hybrid DFT (HSE06) predicts that La2Pd2Pt2AgGa3 (I212121, #24) has a density of states within about 0.4 eV of the Fermi level of 0.462 states/eV per atom.
DFT (r2SCAN) gives LaIrPtGa2 (Cmme, #67) a density of states within about 0.4 eV of the Fermi level of 0.478 states/eV per atom.